{"formula": "Li3BiO4", "sg": "I-43m", "xc": "DFT (PBEsol)", "shear modulus (Hill average) [GPa]": 46.60, "Young's modulus (Hill average) [GPa]": 118.3, "elastic constant C11 [GPa]": 123.9, "elastic constant C12 [GPa]": 66.35, "elastic constant C44 [GPa]": 64.37}
{"formula": "ordered Sr₀.₅Ca₀.₅Cd₂Al₂N₄", "sg": "P1, triclinic", "xc": "SevenNet-0 (machine-learned potential)", "shear modulus (Hill average) [GPa]": 45.77, "Young's modulus (Hill average) [GPa]": 119.6, "Poisson's ratio (Hill average)": 0.307, "longitudinal speed of sound in a polycrystal [km/s]": 5.584, "transverse speed of sound in a polycrystal [km/s]": 2.948, "elastic Debye temperature [K]": 407.4}